{"compound": "Pb2TlNbO6", "space_group": "Amm2", "method": "DFT (PBEsol)", "remark": "doubtful", "hole mass (harmonic mean over directions) [m_e]": 1.040}
{"compound": "SrPbZrTiO6", "space_group": "Pmm2", "method": "DFT (PBEsol)", "hole mass (harmonic mean over directions) [m_e]": 0.553, "shear modulus (Hill average) [GPa]": 38.62, "Young's modulus (Hill average) [GPa]": 105.1}
{"compound": "SrBaHf2O6", "space_group": "P4/mmm", "method": "DFT (r2SCAN)", "remark": "doubtful", "hole mass (harmonic mean over directions) [m_e]": 1.300}
{"compound": "AuP2SbSe6", "space_group": "C2", "system": "same cell size and shape as AgP2SbSe6", "method": "r²SCAN+rVV10", "remark": "doubtful", "hole mass (harmonic mean over directions) [m_e]": 0.587}
{"compound": "Ga3Al2P5", "space_group": "I-4m2", "method": "WC", "hole mass (harmonic mean over directions) [m_e]": 0.248}
{"compound": "HfTi2Ni3Sn3", "space_group": "Imm2", "system": "+1.6% axial strain along [001] at fixed cross-section", "method": "DFT (PBE)", "hole mass (harmonic mean over directions) [m_e]": 0.814, "energy relative to the unstrained cell [meV/atom]": 2.919, "uniaxial stress, positive in tension [GPa]": 3.376}
{"compound": "NbCl5", "space_group": "I4/m", "method": "PBE+rVV10L", "remark": "doubtful", "hole mass (harmonic mean over directions) [m_e]": 3.026}
{"compound": "Zn2STe", "space_group": "R3m", "system": "-0.8% isotropic strain within the (0001) plane", "method": "GLLB-SC", "hole mass (harmonic mean over directions) [m_e]": 0.253}
{"compound": "AlInN2", "space_group": "P4/mmm", "method": "SCAN", "hole mass (harmonic mean over directions) [m_e]": 0.426}
{"compound": "YIn3Al2N6", "space_group": "Cm", "method": "DFT (PBE)", "remark": "doubtful", "hole mass (harmonic mean over directions) [m_e]": 1.158}
{"compound": "CsCuTiN2", "space_group": "P-4m2", "method": "DFT (PBEsol)", "hole mass (harmonic mean over directions) [m_e]": 1.286}
{"compound": "CdHgBr4", "space_group": "P-4m2", "method": "PBEsol+D3(BJ)", "hole mass (harmonic mean over directions) [m_e]": 0.587}